Formula; Space group; System; Method; Remark; Result
AgCuBr6; R-3; -; DFT (PBEsol); -; formation energy per atom -0.23 eV per atom
Zn4GeSb3; Pm-3m; -; MN12-SX; doubtful; electronic DOS in a window of about ±0.2 eV centered on the Fermi energy 0.366 states/eV per atom
LiNCO; R3m; -; DFT (PBEsol); -; total (electronic + ionic) dielectric constant 8.3
HfNbPtS6; P3m1; +2% uniaxial strain along [11-20]; rev-vdW-DF2; -; "589 nm reflectivity 43.00 %; index of refraction at 589 nm 4.034; imaginary part of the refractive index at 589 nm 1.723; index of refraction at 193 nm 2.042; imaginary part of the refractive index at 193 nm 1.671"